compound  space group  case  functional  volume [Å³/atom]
Ca2BN2Br  R-3m, rhombohedral  -  MS-B86bl  19.5
LaAuAs  I41md, tetragonal  -  r2SCAN meta-GGA  24.1
1T-SiTe2  -  +2.4% isotropic strain within the (0001) plane  DFT-LDA  25.5
LaPtAs  I41md  -  r2SCAN+rVV10  22.5
SrCa2I6  P-6, hexagonal  -  DFT-LDA  32.7
Ti6RhTe2  P-62m  -  mBEEF  17.5
InAl3P3Sb  Pmm2, orthorhombic  -  r2SCAN-L  23.7
In3Al2PSb4  R3m  -  optB88-vdW  32.2